Crystal; Space group; Case; Method; Remark; Result
sapphire (alumina); -; averaged over directions; r2SCAN + Boltzmann transport (3- and 4-phonon scattering); not checked against measurements; κ_L (300 K, isotopically pure) 39.6 W/mK
anatase titanium dioxide; I41/amd; Fe dopant on a Ti site, charge -2, spin 2, about D2d symmetry, nucleus: Ti with 6 O at 1.83 to 2.00 Å, 3.75 Å from the atom with the most spin, mean of 4 alike; HSE06; hardly checked against measurements for such a metal; "⁴⁷Ti hyperfine matrix eigenvalue with the smallest absolute value -0.10 MHz; principal value of A(⁴⁷Ti) with the second-largest magnitude -0.55 MHz; largest-magnitude principal value of the ⁴⁷Ti hyperfine tensor -0.70 MHz; core correction A_1c to the isotropic ⁴⁷Ti HFCC 0.11 MHz"
PSG with a 1:8 P:Si atomic ratio (modeled as Si32P4O74); -; one H2 molecule, at one cell's bottleneck, in a ring of 6 Si and 6 O atoms, centred 2.15 Å from the nearest atom of the undisturbed glass, closest contact H to O 2.25 Å; transition-state theory on r2SCAN+rVV10; "not checked against measurements; the glass is a bond-switching model; uncertain by an order of magnitude or more; a real film may be far more permeable"; "log10 of that cell's dilute-gas permeability in mol/(m s Pa) at 25 °C -22.3; log10 of that cell's dilute-gas permeability in mol/(m s Pa) at 200 °C -19.0; log10 of that cell's dilute-gas permeability in mol/(m s Pa) at 400 °C -17.4; log10 of that cell's dilute-gas permeability in mol/(m s Pa) at 900 °C -15.5"
the 180° domain wall on (21-30) in wurtzite CdSe; -; an IDB* with a kink every 2½ cells, whose step moves those kinks, at -3% biaxial strain across the polar axis; GGA-PBEsol; not checked against measurements; "DW energy 131.7 mJ/m²; barrier to domain-wall propagation by one step, whole wall moving together 83.7 mJ/m²; ΔP across the domain wall 108.5 μC cm⁻²"